Simulation summary

Mg8ZnN6 [No. 193] by r2SCAN + SOC -> undoped electrical conductivity over relaxation time at 900 K 0.00088 ×10¹⁸ per Ω m s
ordered CuGa0.5Al0.5Se2 [No. 82] by r2SCAN + SOC (remark: The undoped crystal's own electrons and holes change the coefficient by 10 μV/K or more up to 10¹⁸ per cm³ at 900 K, and the second set's often at heavier doping and lower temperature too. Those values hang on the gap, and on giving electrons and holes the same relaxation time. r2SCAN usually makes a gap too narrow. HSE06 gives these bands a gap of 1.73 eV) -> undoped electrical conductivity over relaxation time at 600 K 0.00035 ×10¹⁸ per Ω m s, undoped electrical conductivity over relaxation time at 900 K 0.017 ×10¹⁸ per Ω m s
Ag2SiTe2Se [Cmc21] by HSE06 + SOC -> undoped conductivity σ along lattice vector a divided by scattering time τ at 600 K 0.00015 ×10¹⁸ per Ω m s, undoped conductivity σ along lattice vector a divided by scattering time τ at 900 K 0.0071 ×10¹⁸ per Ω m s, conductivity-to-relaxation-time ratio (undoped, b direction, 600 K) 0.00010 ×10¹⁸ per Ω m s, conductivity-to-relaxation-time ratio (undoped, b direction, 900 K) 0.0049 ×10¹⁸ per Ω m s, intrinsic σ/τ along c at 600 K 0.00025 ×10¹⁸ per Ω m s, intrinsic σ/τ along c at 900 K 0.011 ×10¹⁸ per Ω m s
SrP2 [No. 14] by HSE06 + SOC -> electrical conductivity per relaxation time σ/τ of the undoped material in its most conductive direction at 900 K 0.0013 ×10¹⁸ per Ω m s, second-largest principal value of intrinsic σ/τ at 900 K 0.00067 ×10¹⁸ per Ω m s, undoped conductivity-to-relaxation-time ratio in the third most conductive principal direction at 900 K 0.00055 ×10¹⁸ per Ω m s